Simulation summary

B1 magnesium monoxide, carbon at the oxygen position (CO), charge -1, spin 1/2, about D3d symmetry, nucleus: Mg with 5 O at 2.10 to 2.17 Å and 1 C at 2.11 Å, 2.11 Å from the atom with the most spin, mean of 6 alike | HSE | ²⁵Mg NQCC -11.2 MHz | EFG asymmetry parameter η 0.10 | net unpaired spin inside the atomic Voronoi polyhedron 0.029 electrons | atomic s spin population ρs (PAW sphere) 0.004 electrons | p-orbital spin population in the atom's PAW sphere 0.005 electrons | d-orbital spin population in the atom's PAW sphere 0.003 electrons
Ca-doped polar orthorhombic (Pca2_1) ZrO2 with Ca on 3.12% of cation sites, compensating vacancies on 1.56% and uncompensated vacancies on 1.56% of the O sites, zero external stress, one special quasi-random Zr31CaO62 cell, domain-wall-free switching with interchange of the spacer and polar layers | r²SCAN+rVV10 (remark: not checked against measurements) | polarization switching barrier 38.2 meV per formula unit | end-point energy difference of the switching path (final minus initial) at fixed dopant arrangement 18.4 meV per formula unit | spontaneous polarization Ps (half the switched charge along c) 52.7 μC cm⁻²
bare Mo(110), Cl atom (bonded to 3 Mo of the surface; one of 2 alike) of reacted SiCl2 (split into Si (on Mo) and 2 × Cl (on Mo)), coverage 0.89 per nm² | RPBE ΔSCF on r²SCAN+rVV10 geometries (remark: its lab check passed, but had no case like this; other products may be lower) | Cl 2p3/2 binding energy (referenced to the Fermi level, calibrated to one measured line) 199.35 eV
CH3C(O)2CHC(CH3)O* → CH3C(CH)O* + CH3C(O)O* on Cu(111) | harmonic transition-state theory on r²SCAN+rVV10//rev-vdW-DF2 (remark: the same calculation in rev-vdW-DF2 missed its lab check on barriers) | log10(k1/s⁻¹), forward step, T = 200 °C 9.2 | log10(k1/s⁻¹), forward step, T = 300 °C 10.0 | log10(k1/s⁻¹), forward step, T = 400 °C 10.5 | log10 kb (s⁻¹ per site, unit coverages) at 300 °C 0.7
polar orthorhombic ZrO2 (space group 29) with cation-site K at 6.25% and compensating O vacancies on 4.69% of the O sublattice, fully relaxed (zero stress), one Zr30K2O61 SQS realization, single ferroelectric domain, Voigt axes 1 ∥ long lattice vector and 3 ∥ P counted from fluorite | HSE (remark: not checked against measurements; a more distorted form of the stress-free polar phase is lower) | elastic modulus C11 317 GPa | elastic modulus C22 324 GPa | elastic modulus C33 334 GPa | elastic modulus C23 112 GPa | elastic modulus C13 97 GPa | elastic modulus C12 119 GPa
Mg-Ti co-doped wurtzite GaN with 8.33% Mg and 8.33% Ti on the cation sites, (0001) film, εxx = εyy = -2%, single SQS cell (Ga40Mg4Ti4N48) | r²SCAN+rVV10 (remark: not checked against measurements) | kt² 1.1 %
amorphous phase of In-Ga-Zn-O with 2:1:2 cation stoichiometry, In atom (neighbours O at 2.02, 2.06, 2.07 and 2.21 Å; nearest metal Zn at 3.22 Å; 4.46 Å from the defect) at an O vacancy (charge +1; the missing O was bonded to 1 In and 3 Zn; nearest metals In at 2.2 Å, Zn at 2.2 Å, Zn at 2.3 Å, Zn at 2.5 Å and Zn at 3.7 Å) | HSE06 on r²SCAN geometries (remark: a learned potential made the glass; it may ionize in a larger cell; this form is never the stable one in HSE06) | s contribution to the local spin moment in the PAW sphere 0.003 electrons | p-orbital spin population in the atom's PAW sphere 0.001 electrons | d-projected spin population within the atomic PAW sphere 0.001 electrons
hydroxylated α-cristobalite SiO2(101) (single silanols, 4.9 OH/nm²), surface O atom (bonded to H and Si, and to Hf of the adsorbate; level with the adsorbate-free surface's top heavy atom) beside the adsorbed product of the step O-Hf(C5H5)(NMe2)2* + H2O → O-Hf(NMe2)2(OH)* + CpH (earlier: HfCp(NMe2)3 binds at O-H and loses NMe2 as HNMe2), surface coverage 0.61 nm⁻² | r²SCAN on r²SCAN+rVV10 geometries (remark: the product may have lower forms) | ground-state q_Bader(O) -1.46 e | atoms-in-molecules (AIM) charge on O with the core vacancy present and its charge counted -0.91 e
H2PO4⁻ attack on an In(OH)2(H2O)-OIn(OH)2(H2O) cluster representing In2O3 with In–O bond rupture in aqueous medium, with 3 extra explicit water molecules and 1 M etchant, route where the new group first attaches to the metal | PBE0-D3(BJ)/SMD//B3LYP-D4 (remark: this method missed its lab check; includes the metal's uptake of water; the metal may hold too few waters; forms with a further bridge, which can be much lower, were left out) | G(reactant complex) − G(separated reactants) at 25 °C -44.9 kJ mol⁻¹ | free energy of the In–O bond-forming transition state TS1 relative to the isolated reactants at 25 °C -32.3 kJ mol⁻¹ | ΔG(INT1) at 25 °C relative to separated reactants (scissile bond intact, incoming non-water ligand coordinated to the metal) -82.0 kJ mol⁻¹ | Gibbs free energy ΔG at 25 °C of the second transition state, in which the In–O bond forms and hydrogen is transferred, referenced to infinitely separated reactants -78.3 kJ mol⁻¹ | relative free energy of the bond-intact second intermediate bearing a new non-aqua ligand on the metal (25 °C, sum of isolated reactants set to zero) -80.8 kJ mol⁻¹ | G_rel of the 3rd TS (In-O bond-breaking step, T = 25 °C, zero at isolated reactants) -38.7 kJ mol⁻¹
amorphous Al2O3 with 7.2 OH per 100 Å² of surface, reaction [C6H6N]* + Mo(NtBu)2(NMe2)2 → NMe2* + [C6H6N]Mo(NtBu)2(NMe2) (Mo(NtBu)2(NMe2)2 = bis(tert-butylimido)bis(dimethylamido)molybdenum) at a full inhibitor layer of aniline (bound by aniline + OH* → C6H6N* + H2O; 4.5 per nm²), lateral cell area: 1.11 nm² | HSE06-D3(BJ)//r²SCAN+rVV10 (remark: not checked against measurements; a surface atom is drawn up, over an unknown barrier; one patch of a glass that a learned potential made; the slab has a lower form) | energy of the separated products relative to the separated reactants 3.60 eV
monoclinic hafnium(IV) oxide, hydrogen interstitial neighboring an oxygen-site vacancy (H_i–V_O), charge -1, at a 4-fold site of O, C1 symmetry, local vibrational mode: the 3rd highest of 3 | r²SCAN (remark: may lie within the host's longitudinal optical band) | kinetic energy distribution (KED) fraction for the H atom in the defect 0.69 | fraction of the mode's kinetic energy on one O atom 2.22 Å from the defect H atom 0.16 | fraction of the mode's kinetic energy on one O atom 2.39 Å from the defect H atom 0.07
Ru (elemental ruthenium) (P6_3/mmc, no. 194), yttrium solute on a ruthenium site at an edge ⟨a⟩ dislocation on the basal plane, b = 1/3⟨11-20⟩, ξ ∥ ⟨1-100⟩, gliding on (0001), periodic images of the defect 9.3 Å apart along the line | r²SCAN on PBEsol geometries (remark: this method missed its lab check in other metals) | defect–dislocation binding energy, positive for attraction 3.26 eV